Calculated properties

antipolar Pbca ZrO2 (001) slab in vacuum (6 cation layers), orientation given for a 10.1 × 5.3 × 5.1 Å bulk cell, uncapped, gadolinium doping in the outermost cation plane, 2 Gd in place of Zr with 1 oxygen vacancy per 53 Å² cell | PBEsol on r2SCAN+rVV10 geometries (remark: the same calculation in r2SCAN+rVV10 missed its lab check; includes a lasting rearrangement of the host; the doped film is only metastable with the dopants in the middle; includes a rearrangement of a face with the dopants in the middle) | dopant segregation energy ΔE_seg from the slab centre (negative when favoured) -0.537 eV per Gd